Computed values

Q: What does DFT (r2SCAN) give for Dy4NiAl (F-43m) (remark: 4f levels left out)?
A: The calculated VBM–CBM gap is 0.00 eV.